Computed values

a-InGaZnO4 at a low density of 5.24 g/cm³, Zn atom (bonded to 3 O; 3.71 Å from the defect) at an O vacancy (charge +2; the missing O was bonded to 1 In and 2 Ga; nearest metals Ga at 1.9 Å, Ga at 2.2 Å, In at 2.7 Å, Ga at 3.2 Å and Zn at 3.5 Å) by r2SCAN (remark: such values missed their lab check; a learned potential made the glass) => ⁶⁷Zn C_Q 52.8 MHz, ηQ 0.30